Computed values

With r2SCAN, we obtain for an O atom (bonded to 3 Ga; 2.50 Å from the defect) at an O vacancy with one H 4.3 Å away (charge +1; as H on metal; the missing O was bonded to 3 Ga and 1 Zn; the metals nearest to the vacant site are Ga at 2.1 Å, Zn at 2.2 Å, Ga at 2.4 Å, Ga at 2.5 Å and Ga at 3.1 Å) in amorphous InGaZnO4 of low density (5.53 g/cm³) (remark: not checked against measurements; a learned potential made the glass; the structure isn't a minimum in HSE06; without the cell's charged background, about 0.2 eV higher per unit of positive charge; with the core hole its sign may differ) a ΔEB(O 1s, initial state) with respect to the pristine-film O average of 0.51 eV and an O 1s binding energy shift in the initial-state approximation, relative to the same atom without the defect of 0.35 eV. With r2SCAN, we obtain for an O atom (bonded to 2 Ga and 1 Zn; 2.86 Å from the defect) at an O vacancy with one H 2.9 Å away (charge -1; as H on metal; the missing O was bonded to 3 Ga; the metals nearest to the vacant site are Ga at 1.6 Å, Ga at 1.6 Å, Ga at 2.1 Å, Ga at 3.4 Å and Ga at 3.4 Å) in amorphous gallium-zinc oxide (5:1 Ga:Zn) (remark: not checked against measurements; a learned potential made the glass; metals trap two of the electrons; without the cell's charged background, about 0.2 eV higher per unit of positive charge; with the core hole its sign may differ) a ΔEB(O 1s, initial state) with respect to the pristine-film O average of -0.55 eV and an O 1s binding energy shift in the initial-state approximation, relative to the same atom without the defect of -0.02 eV. With r2SCAN, we obtain for an O atom (bonded to 2 Ga and 2 Zn; 3.27 Å from the defect) at an O vacancy (charge 0; the missing O was bonded to 2 Ga and 1 Zn; nearest metals Ga at 1.6 Å, Ga at 1.9 Å, Zn at 2.6 Å, Ga at 3.0 Å and Ga at 3.1 Å) in amorphous In-Ga-Zn oxide (In:Ga:Zn = 1:2:1) (remark: not checked against measurements; a learned potential made the glass; with the core hole its sign may differ) a ΔEB(O 1s, initial state) with respect to the pristine-film O average of 0.11 eV and an O 1s binding energy shift in the initial-state approximation, relative to the same atom without the defect of -0.05 eV. With r2SCAN, we obtain for an O atom (bonded to 2 In and 2 Ga; 2.66 Å from the defect) at an O vacancy (charge 0; the missing O was bonded to 1 In and 2 Ga; nearest metals In at 1.3 Å, Ga at 1.8 Å, Ga at 2.4 Å, In at 3.3 Å and Zn at 3.5 Å) in amorphous In-Ga-Zn oxide (In:Ga:Zn = 2:3:1) (remark: not checked against measurements; a learned potential made the glass; with the core hole its sign may differ) a ΔEB(O 1s, initial state) with respect to the pristine-film O average of 0.32 eV and an O 1s binding energy shift in the initial-state approximation, relative to the same atom without the defect of 0.36 eV. Calculations on an O atom (bonded to 2 Ga and 2 Zn; 3.16 Å from the defect) at an O vacancy holding one H (charge -1; as H on metal; the missing O was bonded to 2 Ga and 1 Zn; nearest metals Zn at 1.6 Å, Ga at 1.7 Å, Ga at 1.9 Å, Ga at 3.2 Å and Ga at 3.2 Å) in amorphous indium gallium zinc oxide with an atomic ratio of In:Ga:Zn = 1:4:1 with r2SCAN (remark: not checked against measurements; a learned potential made the glass; metals trap two of the electrons, and in HSE06 such forms are almost never as stable as charge +1; without the cell's charged background, about 0.2 eV higher per unit of positive charge; with the core hole its sign may differ) yield a ΔEB(O 1s, initial state) with respect to the pristine-film O average of 0.31 eV and an O 1s binding energy shift in the initial-state approximation, relative to the same atom without the defect of -0.06 eV. With r2SCAN, we obtain for an O atom (bonded to 1 In and 2 Ga; 2.89 Å from the defect) at interstitial H (charge -1; as a hydroxyl; nearest metals Ga at 2.5 Å, Ga at 2.6 Å, Ga at 2.8 Å, Ga at 3.0 Å and Ga at 3.2 Å) in amorphous indium-gallium oxide (1:5 In:Ga) (remark: not checked against measurements; a learned potential made the glass; metals trap two of the electrons, and in HSE06 such forms are almost never as stable as charge +1; includes a lasting rearrangement of the glass; without the cell's charged background, about 0.2 eV higher per unit of positive charge; with the core hole its sign may differ) a ΔEB(O 1s, initial state) with respect to the pristine-film O average of -0.27 eV and an O 1s binding energy shift in the initial-state approximation, relative to the same atom without the defect of 0.01 eV. Calculations on an O atom (of a hydroxyl; neighbours Ga at 1.88 Å (which has 5 O), Zn at 2.01 Å (3 O); H at 0.969 Å; 0.97 Å from the defect) at interstitial H (charge -1; as a hydroxyl; nearest metals Ga at 2.4 Å, Zn at 2.5 Å, Zn at 3.1 Å, Ga at 3.1 Å and Zn at 3.2 Å) in amorphous gallium-zinc oxide (2:1 Ga:Zn) with r2SCAN (remark: not checked against measurements; a learned potential made the glass; it may ionize in a larger cell; metals trap two of the electrons; without the cell's charged background, about 0.2 eV higher per unit of positive charge; with the core hole its sign may differ) yield a ΔEB(O 1s, initial state) with respect to the pristine-film O average of 0.04 eV and an O 1s binding energy shift in the initial-state approximation, relative to the same atom without the defect of 0.27 eV. Calculations on an O atom (bonded to 1 Ga and 2 Zn; 2.76 Å from the defect) at interstitial H (charge -1; as H on metal; nearest metals Ga at 1.5 Å, Ga at 2.6 Å, Zn at 2.9 Å, Zn at 3.0 Å and Ga at 3.1 Å) in amorphous Ga-Zn oxide (Ga:Zn = 1:2) with r2SCAN (remark: not checked against measurements; a learned potential made the glass; usually not the lowest form at this charge; includes a lasting rearrangement of the glass; without the cell's charged background, about 0.2 eV higher per unit of positive charge; with the core hole its sign may differ) yield a ΔEB(O 1s, initial state) with respect to the pristine-film O average of -0.57 eV and an O 1s binding energy shift in the initial-state approximation, relative to the same atom without the defect of -0.45 eV. With r2SCAN, we obtain for an O atom (bonded to 2 In and 2 Zn; 2.52 Å from the defect) at interstitial H (charge -1; as H on metal; nearest metals In at 1.8 Å, In at 2.1 Å, In at 2.4 Å, Zn at 3.0 Å and Zn at 3.1 Å) in amorphous indium-zinc oxide (2:1 In:Zn) (remark: not checked against measurements; a learned potential made the glass; usually not the lowest form at this charge; without the cell's charged background, about 0.2 eV higher per unit of positive charge; with the core hole its sign may differ) a ΔEB(O 1s, initial state) with respect to the pristine-film O average of -0.13 eV and an O 1s binding energy shift in the initial-state approximation, relative to the same atom without the defect of -0.19 eV. With r2SCAN, we obtain for an O atom (bonded to 3 Ga; 3.43 Å from the defect) at an O vacancy (charge +2; the missing O was bonded to 3 Ga; nearest metals Ga at 1.8 Å, Ga at 2.5 Å, Ga at 2.5 Å, Ga at 2.5 Å and Ga at 3.1 Å) in amorphous-phase Ga₂O₃ (remark: not checked against measurements; a learned potential made the glass; includes a lasting rearrangement of the glass; without the cell's charged background, about 0.2 eV higher per unit of positive charge; with the core hole its sign may differ) a ΔEB(O 1s, initial state) with respect to the pristine-film O average of 0.36 eV and an O 1s binding energy shift in the initial-state approximation, relative to the same atom without the defect of 0.14 eV. Calculations on an O atom (bonded to 2 In and 2 Zn; 3.00 Å from the defect) (the higher in shift of 2 such) at an O vacancy holding one H (charge +1; as H on metal; the missing O was bonded to 2 In and 2 Zn; nearest metals In at 1.9 Å, Zn at 2.0 Å, Zn at 2.2 Å, In at 3.0 Å and Ga at 3.0 Å) in amorphous In-Ga-Zn oxide (In:Ga:Zn = 1:1:4) with r2SCAN (remark: not checked against measurements; a learned potential made the glass; without the cell's charged background, about 0.2 eV higher per unit of positive charge; with the core hole its sign may differ) yield a ΔEB(O 1s, initial state) with respect to the pristine-film O average of 0.01 eV and an O 1s binding energy shift in the initial-state approximation, relative to the same atom without the defect of 0.23 eV. With r2SCAN, we obtain for an O atom (of a hydroxyl; neighbours Ga at 1.90 Å (which has 4 O), In at 2.25 Å (6 O); H at 0.979 Å; 0.98 Å from the defect) at interstitial H (charge -1; as a hydroxyl; nearest metals Ga at 2.5 Å, In at 2.6 Å, In at 2.6 Å, Ga at 2.6 Å and In at 3.1 Å) in amorphous In-Ga-Zn oxide (In:Ga:Zn = 3:1:1) (remark: not checked against measurements; a learned potential made the glass; metals trap two of the electrons, and in HSE06 such forms are almost never as stable as charge +1; without the cell's charged background, about 0.2 eV higher per unit of positive charge; with the core hole its sign may differ) a ΔEB(O 1s, initial state) with respect to the pristine-film O average of 1.48 eV and an O 1s binding energy shift in the initial-state approximation, relative to the same atom without the defect of 1.14 eV.